Compound & Symmetry & Theory & Formation energy [eV atom⁻¹] \\
\hline
Mo2IrCo2Pt3 & Pmm2, #25 & PET-OMat-S (machine-learned potential) & -0.17 \\